Calculated properties

## rorisite (CaFCl) in P4/nmm
DFT-r2SCAN results
remark: doubtful
hole conductivity effective mass (directional harmonic mean): 7.057 m0

## stishovite (silica) in P42/mnm, uniaxially strained by -3.6% along [110]
AM05 results
hole conductivity effective mass (directional harmonic mean): 1.138 m0

## zinc-blende GaAs in F-43m, -4.5% biaxial strain in the (111) plane
DFT-PBE results
remark: doubtful: the gap is so narrow that the bands may be inverted
hole conductivity effective mass (directional harmonic mean): 0.063 m0
expt.: unstrained GaAs (F-43m): hole mass 0.45 m_e (300 K)

## α-lithium antimonide
DFT-PBE results
hole conductivity effective mass (directional harmonic mean): 0.432 m0